Computed values

We ran PBEsol on a one-layer AlGaSe2Te sheet isostructural with α-In2Se3, atomic layers Se-Al-Te-Ga-Se counted from the bottom (reversed form, fourfold metal above, in the cell of the polar form with fourfold metal below) (remark: not checked against measurements; the polar form is unstable) and found that its electrostatic potential step (vacuum above minus below) is 1.296 V.

We ran HSE06-D3(BJ) on r²SCAN+rVV10 geometries on monolayer boron phosphide on a polar monolayer of CuInP2Se6 (2×2 on 1×1 cells, the polar layer strained to fit, the polar layer's dipole towards boron phosphide, which lies on its side with the Cu) (remark: not checked against measurements) and found that its electrostatic potential step (vacuum above minus below) is 0.474 V.

We ran r²SCAN+rVV10 on monolayer ZrS2 on a polar monolayer of α-In2Se3-type Ga2Se3 (1×1 on 1×1 cells, the polar layer strained to fit, the polar layer's dipole away from ZrS2, which lies on its sixfold side) (remark: not checked against measurements) and found that its electrostatic potential step (vacuum above minus below) is -1.380 V.

We ran optB86b-vdW on 1L InTe (GaSe type) on polar 1L Ga2Se3 (α-In2Se3 type) (√3×√3 on 2×2 cells, rotated by 30°, the polar layer strained to fit, the polar layer's dipole away from GaSe-type InTe, which lies on its sixfold side) (remark: not checked against measurements) and found that its electrostatic potential step (vacuum above minus below) is -1.020 V.